DFT results

Crystal; System; Method; Remark; ⁶⁷Zn Fermi contact coupling constant [MHz]; Smallest-magnitude principal value of the ⁶⁷Zn hyperfine tensor [MHz]; Principal ⁶⁷Zn HFCC (middle in magnitude) [MHz]; Principal ⁶⁷Zn hyperfine coupling constant of largest magnitude [MHz]
amorphous Ga-Zn oxide (Ga:Zn = 1:1); "Zn atom (neighbours O at 1.88, 1.98, 1.99 and 2.05 Å; nearest metal Zn at 2.83 Å; 4.65 Å from the defect) at an O vacancy (charge +1; the missing O was bonded to 1 Ga and 3 Zn; nearest metals Zn at 1.6 Å, Zn at 1.7 Å, Zn at 2.4 Å, Ga at 3.1 Å and Ga at 3.3 Å)"; DFT (r2SCAN); "not checked against measurements; a learned potential made the glass; the isotropic part lacks core polarization; this form is never the stable one in HSE06"; 11.0; 10.4; 10.7; 11.9